First-principles data

Crystal  System  Functional  Remark  Solute-to-nearest-Rh distance for the Al solute [Å]  net atomic charge of the Al solute (Bader) [e]  Atomic volume of the Al solute (Voronoi) [Å^3]
interfacial Al at coincident Rh(111)/TiN(001)  preferred site, area per solute 1.00 nm², surface cell ratio 16:11, relative rotation 4.3°, residual TiN strain 2.4% / -0.8%  r2SCAN  an idealized interface, with no sites tried inside the TiN  2.57  2.07  14.0